r2SCAN+rVV10 run on α-cristobalite SiO2(101) surface with a single-silanol density of 4.9 nm⁻², reaction O-Ru(EtCp)* + H2 → O-RuH* + EtCpH (co-reactant's ligand exchange; following O-H* + Ru(EtCp)(dmpd) → O-Ru(EtCp)* + Hdmpd; the grafted Ru is bonded to one O and one OH of the surface; dmpd = 2,4-dimethylpentadienyl), A = 1.63 nm² per surface cell (remark: this method missed its lab check on barriers; a higher saddle may lie on the way; a lower path may exist; a spin crossing wasn't calculated; the products lie above the transition state; the reference surface relaxed to a lower form; the saddle covers only part of the step) finished: activation barrier (from the adsorbed state) = 0.31 eV, transition-state energy (relative to the separated reactants) = -0.14 eV, overall barrier (largest rise from any state to a later one, desorption included) = 3.53 eV
PBEsol ΔSCF on r2SCAN geometries run on zircon-type ZrSiO4, point defect V_Zr, charge -2, atom: Zr with 7 O at 1.96 to 2.24 Å, 3.6 Å from the defect (remark: such values missed their lab check, which had only other elements) finished: core-level Zr 3d binding-energy shift (relative to the perfect crystal) = -0.66 eV
rev-vdW-DF2 run on an adlayer of CO on Si-terminated tetragonal MoSi2(112), 1.24 nm² cell finished: work function (0.8 per nm²) = 4.77 eV, mean Bader charge per adsorbate (0.8 per nm²) = -0.42 e
r2SCAN run on amorphous InGaZnO4 (a-InGaZnO4), O atom (bonded to 3 In; to 3 In and 1 Zn without the defect; 3.64 Å from the defect) at an O vacancy (charge +2; the missing O was bonded to 2 In and 1 Zn; nearest metals In at 2.0 Å, In at 2.1 Å, Zn at 2.8 Å, Zn at 3.5 Å and Ga at 3.6 Å) (remark: such values missed their lab check; a learned potential made the glass; includes a lasting rearrangement of the glass) finished: quadrupole coupling C_Q of ¹⁷O = 2.25 MHz, field-gradient asymmetry η = 0.33
ωB97M-V//ωB97X-D3(BJ) run on gas-phase dissociative electron attachment e⁻ + Nb(NEt2) → Nb⁻ + NEt2 (remark: not checked against measurements; an atom's spin-orbit lowering may be too small) finished: thermochemical threshold energy at 0 K = 2.59 eV
rev-vdW-DF2 run on SiHCl3 adsorbed on Co(0001) (remark: some starts fell apart, so it may be short-lived) finished: zero-point energy change on adsorption = 0.01 eV, net Bader charge on the adsorbate = -0.04 e, work function change on adsorption (one adsorbate per 0.85 nm²) = -0.76 eV, highest harmonic wavenumber of the adsorbate = 2230 cm-1
r2SCAN run on Ti [P63/mmc, hexagonal], (10-12) CTB (remark: not checked against measurements) finished: fault energy = 377 mJ/m²
r2SCAN+rVV10 run on silicon-rich amorphous SiN:H network in which H makes up 13% of the atoms (Si52N56H16 cell), reaction Si-Si + H2O → Si-OH + H-Si of one molecule with one Si-Si bond, arithmetic mean across 3 typical bonds (remark: this method missed its lab check on reaction energies; the glass is a bond-switching model; many such bonds gave no path; at some sites the attacked bond doesn't fully break) finished: reaction energy (from the free gas and the empty glass, negative if favourable) = -0.04 eV
rev-vdW-DF2//r2SCAN+rVV10 run on bare W(110) surface, reaction Hf(NMe2)4 → C8H23HfN4* + H* (by C-H scission; Hf(NMe2)4 = tetrakis(dimethylamido)hafnium) at a full inhibitor layer of pyrrole (bound by pyrrole → C4H4N* + ½ H2; 4.7 per nm²), A = 1.48 nm² per cell (remark: not checked against measurements; a product has no bond to the surface, and might desorb) finished: reaction energy (from the separated reactants to the adsorbed products) = 0.12 eV
CCSD(T)//ωB97X-D3(BJ) run on the gas-phase ion-pair formation e⁻ + AlMe2(NCO) → AlMe2⁺ + NCO⁻ + e⁻ (remark: not checked against measurements) finished: thermochemical threshold energy at 0 K = 8.09 eV
r2SCAN run on O vacancy occupied by a single H atom in amorphous In-Ga-Zn-O (In:Ga:Zn = 3:2:1) (remark: a learned potential made the glass; not checked against measurements) finished: standard deviation over sites of the reaction energy per H of filling the vacancy from H2 gas (charge 0 when empty and +1 when filled, Fermi level at the conduction band minimum) = 0.35 eV, standard deviation over sites of the reaction energy per H of filling the vacancy from H2 gas (charge +2 when empty and +1 when filled, Fermi level at the conduction band minimum) = 0.34 eV
RPBE ΔSCF on r2SCAN+rVV10 geometries run on pristine NiSi(010) in the Pnma setting with b as the smallest lattice parameter, C atom (in CH3; bonded to 3 H, and to Si of the surface) of reacted AlHMe2 (split into CH4Al (on Ni and Si) and CH3 (on Si)), adsorbed at an areal density of 0.89/nm² (remark: its lab check passed, but had no case like this; the thin slab distorts; the surface is metastable, as it has a lower form; other products may be lower) finished: core-level C 1s binding energy (from the Fermi level, calibrated to one measured line) = 283.55 eV
HSE06 + Boltzmann transport with a constant mean free path run on rock salt LuTe, after r2SCAN structural relaxation (remark: the same calculation in r2SCAN missed its lab check; without dispersion, so weakly bound layers or chains may lie too far apart; the lattice has imaginary phonons at 295 K in one or more functionals) finished: ordinary weak-field Hall coefficient at 295 K (negative if electron-like) = -2.61 ×10⁻¹⁰ m³/C
r2SCAN+rVV10 run on structurally rearranged NH2- and NH-functionalized amorphous Si3N4 that has adsorbed 5.2 HF molecules per square nanometer, removal of one surface atom as SiF4(g), surface area of 1.16 nm² per cell (remark: not checked against measurements; a rebuilt layer, which a real surface needn't reach; an upper bound; one patch of a glass that a learned potential made) finished: removal energy (at the easiest site found, with any ligands taken from the surface) = 7.63 eV
r2SCAN+rVV10 run on In-doped wurtzite AlN with In on 33.3% of cation sites, (0001) thin film, in-plane biaxial strain -1%, one Al32In16N48 quasirandom supercell, homogeneous ferroelectric switching along the path through the planar h-BN-like configuration (remark: not checked against measurements) finished: switching barrier = 590.6 meV per formula unit, energy of the reversed state relative to the start, with the dopants left in place = -0.2 meV per formula unit, spontaneous polarization (half the charge switched along c) = 130.3 μC/cm²
r2SCAN+rVV10 run on P-doped silica glass (PSG, atomic P/Si = 1/8, Si32P4O74 supercell), one NH3 molecule, static, min.-energy site, 1 cell, d(center–nearest atom) = 2.41 Å in pristine glass, min. contact d(H···O) = 1.80 Å (remark: the glass is a bond-switching model) finished: harmonic wavenumber of the guest with the glass held still (highest mode) = 3540 cm-1, harmonic wavenumber of the guest with the glass held still (2nd highest mode) = 3480 cm-1, harmonic wavenumber of the guest with the glass held still (3rd highest mode) = 3280 cm-1, harmonic wavenumber of the guest with the glass held still (4th highest mode) = 1660 cm-1, harmonic wavenumber of the guest with the glass held still (5th highest mode) = 1620 cm-1, harmonic wavenumber of the guest with the glass held still (6th highest mode) = 1370 cm-1
RPBE on PBEsol geometries run on Mo [Im-3m, cubic], Mo vacancy at the 1/2⟨111⟩ 71° mixed dislocation, dislocation with b = 1/2⟨111⟩ lying along ⟨111⟩ in the (110) slip plane, defect–image distance 8.1 Å along the line (remark: the same calculation in r2SCAN missed its lab check in other metals) finished: binding energy to the dislocation (positive if they attract) = 1.86 eV
PBEsol (partly with r2SCAN force constants) + T-matrix and Boltzmann transport run on GaAs, point defect Pb_Ga, charge state +1, free-carrier scattering neglected, defect concentration 1 × 10²⁰ cm⁻³ (remark: the same calculation in r2SCAN missed its lab check on dopants that give free carriers; the defect's scattering is probably a little low; from a small supercell, whose images affect the defect strongly) finished: mean phonon-defect scattering rate from the force-constant change alone (0.5 THz) = 0.0049 ns⁻¹, mean phonon-defect scattering rate from the force-constant change alone (1 THz) = 0.12 ns⁻¹, mean phonon-defect scattering rate from the force-constant change alone (1.5 THz) = 1.7 ns⁻¹, mean phonon-defect scattering rate from the force-constant change alone (2 THz) = 29 ns⁻¹, mean phonon-defect scattering rate from the force-constant change alone (3 THz) = 14 ns⁻¹, mean phonon-defect scattering rate from the force-constant change alone (4 THz) = 0.91 ns⁻¹
rev-vdW-DF2 run on Al(N(CH3)2)F2 adsorbed on Al-terminated Al3Ta(110) finished: longest Al-F bond length within the adsorbate = 1.85 Å
CCSD(T)//ωB97X-D3(BJ) run on gas-phase dissociative electron attachment e⁻ + SH(OiPr) → S(OiPr)⁻ + H (remark: not checked against measurements) finished: thermochemical threshold energy at 0 K = 1.56 eV
HSE06 run on O vacancy near the interface of a SiO2 layer on the polar faces of GaN, depth 4.1 Å in a-SiO2 from interface 2 with the N face (000-1) of GaN, site with 2 Si neighbours (remark: one site in one model) finished: net spin moment (charge state 0) = 0.00 μB, shortest distance across the vacancy, Si-Si (charge state 0) = 2.36 Å
PBE0-D3(BJ)//ωB97M-V run on gas-phase reaction Pd(hfac)2 + H2 → PdH(hfac) + Hhfac, hfac: hexafluoroacetylacetonato (remark: not checked against measurements; the saddle lies below the separated products; oxidative addition wasn't searched) finished: activation enthalpy at 298 K (one step, from separated reactants) = 82.8 kJ/mol
r2SCAN+rVV10 run on SiMe3(OMe) adsorbed on amorphous Al2O3 with 7.2 OH per nm², undissociated, 0.90 molecules/nm² (remark: one small patch, and a learned potential made the glass; the surface is metastable, as it has a lower form) finished: net Bader charge on the adsorbate = 0.00 e, vacuum level shift on adsorption = -0.78 eV
ωB97M-V//r2SCAN+rVV10 run on non-crystalline AlF3, reaction Al(CH3)2* + F* → Al vacancy + AlF(CH3)2(g) at a top Al atom (originally bonded to 5 F), surface area of 1.39 nm² per cell (remark: not checked against measurements; a state may be metastable; one site of one small amorphous model) finished: desorption energy of the etch product = 3.04 eV